First-principles data

gaseous CFCl2⁺, singlet, cation of: dichlorofluoromethyl radical; ωB97X-D3(BJ); C–F distance 1.265 Å; C(center)–Cl(ligand) distance 1.627 Å; Cl-C-Cl bond angle 124 deg; θ(Cl–C–F) 118 deg
gaseous CFClI2⁺, doublet, rearranged, cation of: chlorofluorodiiodomethane; ωB97X-D3(BJ); C–F distance 1.318 Å; C–Cl distance 1.706 Å; closest C-I distance 2.149 Å
gaseous CF2BrI⁺, doublet, cation of: bromodifluoroiodomethane; ωB97X-D3(BJ); C(center)–F(ligand) distance 1.301 Å; C–Br distance 1.933 Å; C–I distance 2.163 Å; θ(Br–C–F) 113 deg; θ(Br–C–I) 92 deg; F-C-F bond angle 112 deg
gaseous CF2Cl⁺, singlet, cation of: chlorodifluoromethyl radical; ωB97X-D3(BJ); C(center)–F(ligand) distance 1.250 Å; C–Cl distance 1.614 Å; θ(Cl–C–F) 122 deg; F-C-F bond angle 116 deg